At the r2SCAN+D3(BJ) level, MoVSSe3 (P3m1, No. 156) (in the TaMoSSe3 lattice) shows an electronic DOS in a window of about ±0.2 eV centered on the Fermi energy of 0.107 states/eV per atom, a spin polarization around the Fermi energy of -10.97 % and a max. atomic spin moment ms of 1.119 μ_B.

According to DFT-HSE06, TiNbAgAl5 (P4/mmm) (on the lattice of TiNbCuAl5) has an electronic DOS in a window of about ±0.2 eV centered on the Fermi energy of 0.494 states/eV per atom.

At the DFT-PBEsol level, Zn2Rh4TiGe (P4/mmm, No. 123) shows an electronic DOS in a window of about ±0.2 eV centered on the Fermi energy of 0.299 states/eV per atom, a G_VRH of 79.21 GPa, a polycrystalline Young's modulus (Hill) of 211.9 GPa, an elastic stiffness constant C11 of 332.3 GPa, an elastic stiffness constant C12 of 134.4 GPa and an elastic stiffness constant C13 of 190.3 GPa.

According to mBEEF, CoCa3C4 (C2/m, No. 12) (biaxially strained by +1% in the (100) plane) has an electronic DOS in a window of about ±0.2 eV centered on the Fermi energy of 0.305 states/eV per atom, a strain energy Es of 0.889 meV per atom and a mean in-plane stress (negative in compression) of 0.829 GPa.

At the DFT-HSE06 level, Zr4C2TeSe (P-6m2, No. 187) shows an electronic DOS in a window of about ±0.2 eV centered on the Fermi energy of 0.183 states/eV per atom.

According to rVV10, Cd3Sn2S2Te3 (C2/m, No. 12) (in the Sn2Ge3S2Te3 lattice) has an electronic DOS in a window of about ±0.2 eV centered on the Fermi energy of 0.141 states/eV per atom.

At the DFT-PBEsol level, AlAgNiZr (P-6m2, No. 187) shows an electronic DOS in a window of about ±0.2 eV centered on the Fermi energy of 0.571 states/eV per atom, a G_VRH of 61.32 GPa, a polycrystalline Young's modulus (Hill) of 160.7 GPa, an elastic stiffness constant C11 of 223.6 GPa, an elastic stiffness constant C12 of 110.5 GPa and an elastic stiffness constant C13 of 85.05 GPa.

According to DFT-PBEsol, RuIrCaGe2 (I-4m2, No. 119) has an electronic DOS in a window of about ±0.2 eV centered on the Fermi energy of 0.497 states/eV per atom, a G_VRH of 63.04 GPa, a polycrystalline Young's modulus (Hill) of 162.1 GPa, an elastic stiffness constant C11 of 219.8 GPa, an elastic stiffness constant C12 of 89.51 GPa and an elastic stiffness constant C13 of 84.20 GPa.

According to DFT-PBEsol, NiNb2 (P63/mmc, No. 194) has an electronic DOS in a window of about ±0.2 eV centered on the Fermi energy of 1.337 states/eV per atom, a G_VRH of 44.17 GPa, a polycrystalline Young's modulus (Hill) of 123.2 GPa, a νH of 0.395, a polycrystalline longitudinal sound velocity of 5.345 km s⁻¹ and a polycrystalline transverse sound velocity of 2.225 km s⁻¹.

At the DFT-HSE06 level, ordered W0.75Mo0.25 (Cmcm, No. 63) shows an electronic DOS in a window of about ±0.2 eV centered on the Fermi energy of 0.363 states/eV per atom.

According to DFT-r2SCAN, Ba2TaS2Se2 (I4/mmm) has an electronic DOS in a window of about ±0.2 eV centered on the Fermi energy of 0.490 states/eV per atom.

According to HISS+SOC, Ti3Zr (P-6m2) has an electronic DOS in a window of about ±0.2 eV centered on the Fermi energy of 0.494 states/eV per atom and a mean magnitude of the group velocity on the Fermi surface of 4.308 10⁵ m/s.